Calculated properties

We ran MS-B86bl on Bi3SbTe6 [R-3m] (R-3m atomic arrangement with 17% mixed pairs) (remark: doubtful: it includes the strain energy of another functional's geometry) and found that its total-energy difference E − E(ordered R3m) is -0.110 meV per atom. We ran r²SCAN+SOC on RaSrSTe [Cm] (remark: doubtful: it includes the strain energy of another functional's geometry) and found that its total-energy difference E − E(ordered R3m) is 19.35 meV per atom. We ran MACE-MPA-0 (machine-learned potential) on AgInSe2 [R3m] (Pm order with 50% unlike pairs) and found that its total-energy difference E − E(ordered R3m) is 0.000 meV per atom. When Ti2Ta2Ru2Co3Ni3 [P1] is calculated with PBEsol (remark: doubtful: the cells may differ in a second way, such as a distortion that only some of them made, so their differences needn't come from the stated change), the total-energy difference E − E(ordered R3m) is -5.957 meV per atom. We ran GFN1-xTB (tight binding) on Pb7Se3Te4 [R-3m] (R-3m order with 43% unlike pairs) and found that its total-energy difference E − E(ordered R3m) is -3.493 meV per atom. When Rb3NbSe3Te [Cmc2_1] (Cm atomic arrangement with 40% mixed pairs) is calculated with PBEsol, the total-energy difference E − E(ordered R3m) is 0.313 meV per atom and the directional harmonic mean hole mass ⟨1/m_h*⟩⁻¹ is 1.166 m0. When Be3ZnTe3S [R3m] (Cm atomic arrangement with 50% mixed pairs) is calculated with LDA (remark: doubtful: it includes the strain energy of another functional's geometry), the total-energy difference E − E(ordered R3m) is 0.032 meV per atom.